With DFT-LDA, we obtain for trigonal Ga4SSeTe2 in P3m1 (under biaxial strain of -1.2% in the (0001) plane) a strain energy per atom of 2.366 meV/atom and a mean in-plane normal stress in the tension-positive convention of -1.269 GPa.
With PET-OMat-S (machine-learned potential), we obtain for monoclinic GeNi2Pt2Si3 in Pm (uniaxial strain ∥ [100]: -0.75%) a volume per atom of 14.1 A^3/atom.